DFT results

- La2Zn2Al4SiGe (Amm2): hybrid DFT (HSE06) volume 19.8 Å3/atom
- PbSn3Te4 (Cmmm): DFT (r2SCAN) volume 33.0 Å3/atom